the gas-phase reaction AsH2(NCO) → AsH + HNCO was studied in transition-state theory on CCSD(T)//PBE0-D3(BJ) (remark: not checked against measurements; the products need a change of spin), where its log10 of the high-pressure rate constant in s⁻¹ (200 °C) equals -10.7, its log10 of the high-pressure rate constant in s⁻¹ (300 °C) equals -6.4 and its log10 of the high-pressure rate constant in s⁻¹ (400 °C) equals -3.4.
Within r2SCAN+rVV10, a surface Zn atom (bonded to 3 O, and to N of the adsorbate; 1.6 Å below the adsorbate-free surface's top heavy atom) beside intact adsorbed Sn(NMe2)4 on InGaZnO₄ (amorphous, bare surface) (coverage 0.86 per nm²) (remark: one small patch, and a learned potential made the glass) is found to have a shortest bond length Zn-O of 1.95 Å, a longest bond length Zn-O of 2.01 Å and a bond length Zn-N (to the adsorbate) of 2.03 Å.